Computed values

Compound	Space group	System	Method	Remark	Result
gas-phase dissociative electron attachment e⁻ + TiCl3(OtBu) → TiCl3 + OtBu⁻	-	-	B2GP-PLYP-D3(BJ)//ωB97X-D3(BJ)	not checked against measurements	0 K thermochemical limit for the reaction 2.72 eV
cubic MgO	Fm-3m, No. 225	carbon atom occupying an oxygen lattice site, q = +4, C displaced from the lattice site on relaxation, similar to a vacancy–interstitial complex	DFT (PBEsol)	-	on-site force constant of C along the softest direction 24.3 eV/Å²; on-site force constant of C along the intermediate principal axis 24.3 eV/Å²; maximum principal value of the onsite force-constant tensor Φ<sub>ii</sub> of the carbon atom 30.2 eV/Å²
a vacancy of O at the 180° domain wall on (010) in polar orthorhombic (Pca21) HfO2	-	with the tetragonal pattern reversed and the polar layers in register, which is locally Pbca, charge +1, defect at (0.25, 0.75, 0.25) of the non-polar parent's cell, 3-fold O site, one defect per 53 Å² of wall, wall moving with oxygen crossing the cation plane	r²SCAN on r²SCAN+rVV10 geometries	not checked against measurements	domain-wall motion barrier without the defect, for the same wall area 0.856 eV
scission of surface-bound CH<sub>3</sub>CC into surface-bound CH<sub>3</sub>C and a carbon adatom on Ir(111)	-	-	harmonic transition-state theory on rev-vdW-DF2	this method missed its lab check on barriers; the saddle has no imaginary mode on a rigid slab; the barrier may be too low, as DFT didn't follow the whole path	log10 k<sub>fwd</sub> (s⁻¹) at 200 °C 5.7; log10 k<sub>fwd</sub> (s⁻¹) at 300 °C 6.9; log10 k<sub>fwd</sub> (s⁻¹) at 400 °C 7.8; log10 of the backward rate constant in site⁻¹ s⁻¹ at 300 °C and unit coverages 0.6
nitrogen substituting for oxygen in amorphous InGaZnO<sub>4</sub> generated with a cooling rate of 270 K/ps	-	O site coordinated by one Ga (1.84 Å), two Zn (1.98, 2.15 Å) and one In (2.20 Å) in the pristine host	DD-PBE0	a learned potential made the glass; not checked against measurements, and a related check on crystals missed; one site in one model	O vacancy filling energy relative to ½N<sub>2</sub> (q = 0 empty, q = -1 filled, E<sub>F</sub> at the CBM, negative if exothermic) -0.61 eV; O vacancy filling energy relative to ½N<sub>2</sub> (q = +2 empty, q = -1 filled, E<sub>F</sub> at the CBM, negative if exothermic) -2.28 eV
the reaction NH2* → NH* + H* on Ru(10-11)	-	-	optB88-vdW//rev-vdW-DF2	the same calculation in rev-vdW-DF2 missed its lab check	activation energy (E<sub>a</sub>) relative to the adsorbed reactant state 0.81 eV
the gas-phase ion-pair formation e⁻ + InO2 → InO⁺ (as loosely held pieces) + O⁻ + e⁻	-	-	r²SCAN-D4//ωB97X-D3(BJ)	not checked against measurements	0 K thermochemical limit for the reaction 10.41 eV
the gas-phase dissociative electron attachment e⁻ + CHF2OCH3 → CHF2OCH2 + H⁻	-	parent molecule: difluoromethyl methyl ether	PBE0-D3(BJ)//ωB97X-D3(BJ)	not checked against measurements	0 K thermochemical limit for the reaction 3.50 eV